compound; space group; case; functional; remark; result; measured
zincblende GeSi(110) slab; -; film thickness: 11.7 Å, termination: H; r2SCAN; -; "distance between the film's outermost nuclei other than H 9.746 Å; shortest distance between two atoms other than H 2.383 Å"; -
WMo3S8; Pmm2; Sb substituting for S (site 1 of 4), 1 in 16; r2SCAN+D3(BJ); -; "lattice constant a 3.178 Å; lattice constant b 12.58 Å; lattice constant c 5.514 Å; mean distance from the doped site to its 3 nearest neighbours 2.770 Å; change in volume per atom 2.729 %"; -
IrO5W; #6; -; HSE06; -; calculated band gap 0.00 eV; -
AlAsO4; P3121; -; r2SCAN; doubtful: it includes the strain energy of another functional's geometry; formation energy -2.20 eV per atom; formation enthalpy = -1431.1 kJ/mol (298.15 K)
Al3GaP2As2; Pm; -; PBEsol; -; "mean distance from Al to its 4 nearest neighbours 2.414 Å; mean distance from Ga to its 4 nearest neighbours 2.405 Å"; -
NiRuSi4; #123; Ir substitutional on Ru (Ir_{Ru}), substituted fraction x = 1/4; LDA; -; density of states within about 0.4 eV of the Fermi level 0.313 states/eV per atom; -
chalcopyrite AgGaS2(110) slab; #122; d_slab = 8.2 Å; PET-OMat-S (machine-learned potential); -; surface energy 0.33 J/m²; -
γ-AlLiO2(001) slab; -; d_slab = 6.3 Å; PBEsol; -; ionization energy 6.39 eV; -
B1 PbSe(001) slab; -; d_slab = 12.4 Å; WC; -; electron affinity 3.67 eV; PbSe (Fm-3m): electron affinity = 4.2 eV
Cu2Ge2Th; -; (100)-cut slab, roughly 8 angstroms thick, using the ordered phase's crystallographic axes, outermost copper atoms replaced by gold; PBEsol; -; "mean distance to the nearest neighbour 2.591 Å; height between the outermost atoms 6.732 Å; distance from a replaced site to the nearest atom of the rest of the film 2.538 Å"; -
alpha-Ge2Mo(001) slab; -; d_slab = 4.3 Å; PW91; doubtful: it includes the strain energy of another functional's geometry; surface energy 2.15 J/m²; -
Bi2SSe2; #10; -; r2SCAN+D4; doubtful: it includes the strain energy of another functional's geometry; formation energy -0.43 eV per atom; -
AgAl; #166; -; PBE; -; "lattice constant a 2.960 Å; lattice constant c 13.40 Å; density 6.603 g/cm³; mean distance to the nearest neighbour 2.813 Å; mean distance from Ag to its 12 nearest neighbours 2.887 Å"; -
CaCeZr2O7; Imma; La substituting for Zr (site 2 of 2), 1 in 8; PBE; -; "lattice constant a 7.541 Å; lattice constant b 7.604 Å; lattice constant c 10.83 Å; mean distance from the doped site to its 6 nearest neighbours 2.455 Å; change in volume per atom 3.484 %"; -
epsilon-NTa(10-10) slab; #189; d_slab = 7.5 Å; LDA; -; work function 4.12 eV; NTa (phase not stated): work function = 4.3 eV (film, approximate, gate metal)
Ba2FeO6Ta; #123; -; BLYP; doubtful: it includes the strain energy of another functional's geometry; formation energy -2.79 eV per atom; -